Calculated properties

wurtzite GaN with 16.7% Be and 16.7% Si on the cation sublattice, fully relaxed, single Ga32Be8Si8N48 SQS by HSE06 hybrid DFT (remark: not checked against measurements) => electromechanical coupling coefficient k_t² 1.0 %
gas-phase reaction Ba(MeCp)2 → Ba(MeCp) + MeCp by CCSD(T)//PBE0-D3(BJ) (remark: not checked against measurements) => bond dissociation energy at 298 K (as an enthalpy) 358.3 kJ/mol
Ga2O3 (amorphous), Ga atom (neighbours O at 1.82, 1.84, 1.88 and 1.88 Å; nearest metal Ga at 3.11 Å; 4.18 Å from the defect) at an O vacancy (charge +1; the missing O was bonded to 3 Ga; nearest metals Ga at 1.7 Å, Ga at 2.5 Å, Ga at 2.6 Å, Ga at 3.6 Å and Ga at 3.6 Å) by r2SCAN meta-GGA (remark: not checked against measurements; a learned potential made the glass; this method's Ga and In couplings were 30 to 70% too small in two measured radicals; the isotropic part lacks core polarization; this form is never the stable one in HSE06) => ⁶⁹Ga isotropic HFC constant 83.0 MHz, gallium-69 principal hyperfine value of least magnitude 80.2 MHz, ⁶⁹Ga hyperfine coupling Ayy (intermediate-magnitude principal value) 80.6 MHz, ⁶⁹Ga hyperfine coupling Azz (largest-magnitude principal value) 88.3 MHz
Ag impurity at the fcc-Cu Σ13(510)[001] STGB, 1 solute atom per 0.98 nm² by r2SCAN meta-GGA (remark: this method missed its lab check) => min E_seg vs. substitutional solute in bulk Cu (E_seg < 0: segregation favored) -0.89 eV
hydroxylated α-Al2O3(0001), with 15.3 bridging OH per nm², cell's unreacted O-H bonds (13, held in place) around the step O-H* + MoOCl4 → O-MoOCl3* + HCl, 1.4 nm² cell by PBEsol Born charges (remark: not checked against measurements; the product may have lower forms; rough, from few k-points) => total stretching-mode intensity IIR after the reaction step (surface-normal field) 94 km/mol
aqueous [Cu(C6H4NO2)(H2O)4]⁺ ion, octahedral, doublet, ligand bound by 1 carboxyl O and 1 ring N; ligand, in any protonation state: picolinate by ωB97M-V/SMD//B3LYP-D4 with no outer waters => E(HOMO) -10.132 eV, energy of the lowest unoccupied molecular orbital (which may be diffuse) -0.564 eV, solvation energy from a continuum solvent model -385.8 kJ/mol, magnitude of the dipole moment with the center of mass as origin 20.86 D
C2H6 adsorbate on the Hf/N-terminated HfN(100) facet by r2SCAN+rVV10//rev-vdW-DF2 (remark: the same calculation in rev-vdW-DF2 missed its lab check on binding energies; the program warned about an electronic state) => harmonic-oscillator adsorption free energy at 10 Pa, 200 °C 0.62 eV, harmonic-oscillator adsorption free energy at 10 Pa, 300 °C 0.82 eV, harmonic-oscillator adsorption free energy at 10 Pa, 400 °C 1.02 eV
amorphous In-Zn-O with In:Zn = 1:5, O atom (bonded to 4 Zn; 3.63 Å from the defect) at interstitial H (charge -1; as a hydroxyl; nearest metals Zn at 2.4 Å, Zn at 2.5 Å, Zn at 2.5 Å, Zn at 2.6 Å and Zn at 2.7 Å) by HSE06 on r2SCAN geometries (remark: such values missed their lab check; a learned potential made the glass; metals trap two of the electrons, and in HSE06 such forms are almost never as stable as charge +1; includes a lasting rearrangement of the glass) => ¹⁷O C_Q 1.60 MHz
HfO2 (Pca2₁) doped with Ce at 6.25% of the cation sublattice, +3% biaxially strained (111) film, disorder represented by a single Hf30Ce2O64 SQS, concerted polarization flip along the tetragonal pathway by r2SCAN+rVV10 (remark: the tetragonal structure is distorted) => anion switching displacement relative to the cations (mean) 0.477 angstrom, mean effective charge of an anion over its switching displacement -1.91 e
tetragonal TiPbO3, substitutional magnesium impurity at the titanium site, chemical potentials referenced to the elemental phases by r2SCAN with HSE06 band edges (remark: not checked against measurements) => formation energy for EF in the middle of the band gap 2.88 eV, energetically most favorable charge state, Fermi level halfway between VBM and CBM -2 e
gaseous SeBr3, name: selenium tribromide by binary-encounter-Bethe (BEB) theory on Hartree-Fock orbitals with an ωB97M-V threshold (remark: not checked against measurements) => Maxwellian-averaged ionization rate coefficient at an electron temperature of 2 eV 4.8e-16 m³/s, Maxwellian-averaged ionization rate coefficient at an electron temperature of 3 eV 4e-15 m³/s, Maxwellian-averaged ionization rate coefficient at an electron temperature of 5 eV 2.5e-14 m³/s, Maxwellian-averaged ionization rate coefficient at an electron temperature of 10 eV 1.2e-13 m³/s
an isolated pair of neutral Ne and Pb atoms, lowest electronic state found, the interaction energy over the bare nuclei's repulsion by scalar-relativistic r2SCAN (remark: not checked against measurements; lacks spin-orbit coupling, which matters here) => screening function at r = 0.9 Å 0.0128, screening function at r = 1 Å 0.00924, screening function at r = 1.1 Å 0.00650, screening function at r = 1.2 Å 0.00453, screening function at r = 1.3 Å 0.00315, screening function at r = 1.4 Å 0.00219
rutile TiO2 with 1 Mg substituting for Ti and 1 Mg interstitial per 8 formula units, energetically most favorable arrangement found, stress-free (P1), referred to the ideal rutile cell with a ≤ b by r2SCAN+rVV10 (remark: not checked against measurements; undoped rutile TiO2 comes out much too soft; includes local shifts around the defects) => average polar displacement of Ti along a 0.057 angstrom, site-averaged Ti polar displacement δb 0.057 angstrom, mean Ti polar displacement along the c axis 0.015 angstrom, ionic contribution to the polarization based on formal charges 9.3 μC cm⁻²
interstitial O in a stack of monoclinic HfO2(001) sandwiched between Ti3AlC(001) electrodes, within the electrode, d = 4.1 Å from interface 1, 7.5×10¹³ cm^-2 by r2SCAN meta-GGA (remark: one site in one model; not checked against measurements) => formation energy with EF at the electrode Fermi level, relative to O2 molecules -4.16 eV
reaction SnF2Br(g) + e⁻ → SnFBr⁻(g) + F(g) by PBE0-D3(BJ)//ωB97X-D3(BJ) (remark: not checked against measurements) => reaction threshold energy from thermochemistry at 0 K 1.34 eV
gas-phase reaction Al(iPr-amd)(C2H5)2 → Al(CH3CH(CH3)NC(CH3)NCHCH3)(C2H5)2 + CH3, iPr-amd: N,N'-diisopropylacetamidinate by r2SCAN+rVV10//PBE0-D3(BJ) (remark: not checked against measurements) => ΔH_rxn at 298 K 283.1 kJ/mol
CH3CH2CH2 adsorbate on the Si/Ti-terminated Ti5Si3(0001) facet by rev-vdW-DF2 (remark: the program warned about an electronic state) => smallest bond length between C of the adsorbate and Ti of the surface 2.33 angstrom, smallest bond length between H of the adsorbate and Ti of the surface 1.99 angstrom, maximum C–C bond distance in the adsorbate 1.54 angstrom, intramolecular C–H bond length of the adsorbed species 1.14 angstrom
product complex of the gas-phase reaction Si(CH3)3(NHSi(CH3)3) + Si(OH)(OSiH3)3 → Si(OH)(CH3)3 + Si(CH3)3(NHSi(OSiH3)3), singlet; second reactant: a molecular model of a lone silanol; surface modeled: silica by ωB97X-D3(BJ) => Si–N distance (bond broken in the reaction) 4.16 angstrom, Si-N Mayer bond order (bond broken by the reaction) 0.00, Si–O distance (bond broken in the reaction) 3.09 angstrom, Si-O Mayer bond order (bond broken by the reaction) 0.07, d(Si–O) for the bond formed by the reaction 1.66 angstrom, Mayer bond order for the silicon–oxygen bond established in the course of the reaction 1.10
amorphous In-Ga oxide (In:Ga = 2:1), O atom (neighbours Ga at 1.84 Å (which has 3 O), In at 2.10 Å (6 O), In at 2.11 Å (5 O); 3.34 Å from the defect) at an O vacancy (charge +1; the missing O was bonded to 2 In and 2 Ga; nearest metals Ga at 1.8 Å, In at 2.5 Å, Ga at 2.6 Å, In at 2.8 Å and Ga at 3.4 Å) by r2SCAN meta-GGA (remark: not checked against measurements; a learned potential made the glass; it may ionize in a larger cell; this form is never the stable one in HSE06) => contact hyperfine parameter for O-17 -46.4 MHz, ¹⁷O hyperfine coupling Axx (smallest-magnitude principal value) -40.4 MHz, ¹⁷O hyperfine tensor eigenvalue of second-largest magnitude -40.9 MHz, principal ¹⁷O HFCC (largest in magnitude) -57.9 MHz
t-phase Hf0.5Zr0.5O2 (space group P42/nmc) with 12.5 cation% Si, fully relaxed, single Hf14Zr14Si4O64 SQS by r2SCAN+rVV10 (remark: the tetragonal cell is distorted, and is tetragonal only on average) => volume per cation site 33.05 Å^3
(000-1)-oriented 4H-SiC with its surface capped by H atoms, reaction SiH3(g) + H* → SiH4(g) (abstraction by a radical) at a surface C atom, slab area 0.98 nm² per cell by HSE06-D3(BJ)//r2SCAN+rVV10 with a CCSD(T) cluster correction (remark: not checked against measurements) => pre-reaction adsorption energy (negative = energetically favorable) -0.22 eV, overall reaction energy ΔE (isolated reactants → isolated products) 0.43 eV, pre-desorption reaction energy E_rxn (vs. separated reactants) 0.25 eV, ΔE for desorption of the volatile product 0.18 eV
W (110), bare, reaction MoCp2H2 → MoH(C5H5)2* + H* (MoCp2H2 = bis(cyclopentadienyl)dihydridomolybdenum) at a full inhibitor layer of (dimethylamino)trimethylsilane (bound by SiMe3(NMe2) → SiC5H14N* + ½ H2; 2.0 per nm²), simulation cell cross-section 1.48 nm² by rev-vdW-DF2//r2SCAN+rVV10 (remark: not checked against measurements; the inhibitors move aside, over an unknown barrier) => ΔE, separated reactants → adsorbed products -0.57 eV
gas-phase dissociation GaMeI2 → GaMeI + I by B2GP-PLYP-D3(BJ)//ωB97X-D3(BJ) (remark: not checked against measurements) => bond dissociation energy (BDE) at 0 K 3.12 eV
gas-phase reaction F2 → 2 F by a collision-limit estimate on CCSD(T)//PBE0-D3(BJ) with Lindemann falloff (remark: not checked against measurements) => log₁₀ kub (s⁻¹), upper bound at T = 300 °C and p(N2) = 100 Pa -6.0
single F_Si defect 0.5 Å beneath the Si-terminated t-WSi2(112) surface, F does not stay on-site when relaxed by BEEF-vdW on rescaled rev-vdW-DF2 geometries (remark: the same calculation in rev-vdW-DF2 missed its lab check on pure metals; a whole plane shifted sideways, so it may depend on the slab's size; metastable, as the impurity lies lower away from the site) => substitutional formation energy E_f (μ_F from gaseous HF minus 1/2 H2, μ_Si from bulk solid Si) -0.10 eV, E_seg (vs. equivalent site 4.4 Å deep, negative when this site is preferred) -3.65 eV
amorphous In-Ga-Zn oxide (In:Ga:Zn = 3:1:2), O atom (bonded to 4 Zn; 2.91 Å from the defect) at an O vacancy holding one H (charge +1; as H on metal; the missing O was bonded to 2 In and 2 Zn; nearest metals Zn at 1.9 Å, In at 2.1 Å, In at 2.9 Å, Zn at 3.1 Å and Ga at 3.1 Å) by LAK on r2SCAN geometries (remark: such values missed their lab check; a learned potential made the glass) => ¹⁷O C_Q 0.67 MHz
amorphous InGaZnO4, O atom (bonded to 1 In and 2 Ga; 2.61 Å from the defect) at an O vacancy holding two H (charge +2; as one H on metal and a hydroxyl; the missing O was bonded to 2 In, 1 Ga and 1 Zn; nearest metals In at 2.0 Å, Zn at 2.1 Å, Ga at 2.3 Å, In at 2.8 Å and Zn at 3.2 Å) by r2SCAN meta-GGA (remark: not checked against measurements; a learned potential made the glass; without the cell's charged background, about 0.2 eV higher per unit of positive charge; with the core hole its sign may differ) => O 1s BE shift (initial state only) vs. mean O BE of the defect-free film -0.14 eV, change in the atom's initial-state O 1s binding energy on introducing the defect 0.41 eV
subsurface interstitial O under the Ru/Si-terminated CsCl-type RuSi(110) surface, the most weakly bound atom of an adsorbed layer of 5.5 O atoms/nm² (4 per cell), with the others left on the surface, most stable site 2.15 to 4.3 Å deep by rev-vdW-DF2 (remark: the layer reconstructs the surface, and other reconstructions may be lower) => largest shift in a host atom's position caused by all oxygen atoms in the cell 0.85 angstrom, energy cost of the host-lattice distortion caused by all O atoms in the cell together 3.71 eV
gas-phase ligand exchange between Al(CH3)3 and Si2H6 to form AlH(CH3)2 and CH3SiH2SiH3 by transition-state theory with Eckart tunneling on PW6B95-D3(BJ)//ωB97X-D3(BJ) (remark: not checked against measurements) => log10 of the high-pressure-limit rate constant (cm³ molecule⁻¹ s⁻¹) at 100 °C -26.1, log10 of the high-pressure-limit rate constant (cm³ molecule⁻¹ s⁻¹) at 200 °C -23.7, log10 of the high-pressure-limit rate constant (cm³ molecule⁻¹ s⁻¹) at 300 °C -22.1, log10 of the high-pressure-limit rate constant (cm³ molecule⁻¹ s⁻¹) at 400 °C -20.9
electron-induced heterolytic cleavage BrF2 → BrF⁺ + F⁻ in the gas phase by B2GP-PLYP-D3(BJ)//ωB97X-D3(BJ) (remark: not checked against measurements) => reaction threshold energy from thermochemistry at 0 K 9.51 eV
gas-phase dissociative ionization e⁻ + tBuI → tBu⁺ + I + 2 e⁻, parent molecule: tert-butyl iodide by B2GP-PLYP-D3(BJ)//ωB97X-D3(BJ) (remark: this method's mean absolute error is over its lab check's limit) => reaction threshold energy from thermochemistry at 0 K 8.97 eV
missing gallium atom with 2 added H near the interface of amorphous SiO2 on amorphous InGaZnO4, a-InGaZnO4 side of interface 1, d = 2.6 Å by HSE06 hybrid DFT (remark: one site in one model; includes a wider rearrangement of the stack; not checked against measurements) => ΔE of the passivation reaction with H2 molecules as reference, EF = midgap of a-InGaZnO4 (ΔE < 0 exothermic) -5.11 eV